Formula	Case	Method	Remark	Result
perovskite SrTiO3 with 1 Ba for Sr in 4 formula units	(001) film clamped to the lattice of LaNiO3, space group Cmm2, pseudocubic axes a ≤ b	PBEsol on r2SCAN+rVV10 geometries	not checked against measurements; for one orientation of the dopants	average Born effective charge of Ba along the a axis 2.73 e; mean barium dynamical effective charge along the b axis 2.76 e; mean cc component of the Born effective charge tensor of Ba 2.85 e; average Born effective charge of Sr along the a axis 2.54 e; mean strontium dynamical effective charge along the b axis 2.53 e; mean cc component of the Born effective charge tensor of Sr 2.67 e
BaZrO3 perovskite	(111) film at +2% biaxial strain, space group R-3c, pseudocubic axes a ≤ b ≤ c	PBEsol on r2SCAN+rVV10 geometries	not checked against measurements	average Born effective charge of Ba along the a axis 2.73 e; mean barium dynamical effective charge along the b axis 2.73 e; mean cc component of the Born effective charge tensor of Ba 2.73 e; average Born effective charge of Zr along the a axis 6.12 e; mean zirconium dynamical effective charge along the b axis 6.11 e; mean cc component of the Born effective charge tensor of Zr 6.11 e
Zr-doped BaTiO3 perovskite (4 Zr replacing Ti per 8 f.u.)	one quasi-random cell, stress-free, space group Cc, pseudocubic axes a ≤ b ≤ c	PBEsol on r2SCAN+rVV10 geometries	not checked against measurements	average Born effective charge of Ba along the a axis 2.76 e; mean barium dynamical effective charge along the b axis 2.77 e; mean cc component of the Born effective charge tensor of Ba 2.77 e; average Born effective charge of Ti along the a axis 5.86 e; mean titanium dynamical effective charge along the b axis 5.72 e; mean cc component of the Born effective charge tensor of Ti 5.72 e
Si-doped BaTiO3 perovskite (1 Si replacing Ti per 8 f.u.)	stress-free, space group Cm, pseudocubic axes a ≤ b ≤ c	PBEsol on r2SCAN+rVV10 geometries	not checked against measurements; functionals give different space groups	average Born effective charge of Ba along the a axis 2.76 e; mean barium dynamical effective charge along the b axis 2.76 e; mean cc component of the Born effective charge tensor of Ba 2.88 e; average Born effective charge of Ti along the a axis 6.54 e; mean titanium dynamical effective charge along the b axis 6.54 e; mean cc component of the Born effective charge tensor of Ti 5.25 e
Ba-doped SrTiO3 perovskite (1 Ba replacing Sr per 4 f.u.)	(110) film at +2% biaxial strain, space group Pm, pseudocubic axes a ≤ b	PBEsol on r2SCAN+rVV10 geometries	not checked against measurements; for one orientation of the dopants	average Born effective charge of Ba along the a axis 2.75 e; mean barium dynamical effective charge along the b axis 2.75 e; mean cc component of the Born effective charge tensor of Ba 2.76 e; average Born effective charge of Sr along the a axis 2.56 e; mean strontium dynamical effective charge along the b axis 2.56 e; mean cc component of the Born effective charge tensor of Sr 2.60 e